Within r²SCAN, He trapped at a vacancy of N in NTa (space group P-6m2) (He coordinated by 2 N and 4 Ta) is found to have a vibrational energy ħω of He in the fixed host (lowest of three modes) of 49 meV, a vibrational energy ħω of He in the fixed host (middle of three modes) of 52 meV and a vibrational energy ħω of He in the fixed host (highest of three modes) of 84 meV.